Calculated properties

(001) lithium indium oxide surface [I41/amd, tetragonal], 9.5 Å film
functional: PBEsol
remark: doubtful: it includes the strain energy of another functional's geometry
surface formation energy: 0.95 J/m²

(010) RuIrGe2 surface [Pmn21, orthorhombic], 11.8 Å film
functional: PBEsol
work function φ: 4.80 eV